Simulation summary

crystal, symmetry, functional, bulk modulus [GPa]
TaWMo2, C2/m, DFT-PBEsol, 274
Ru4 Ta1 W1, "Cmmm, #65", DFT-PBEsol, 268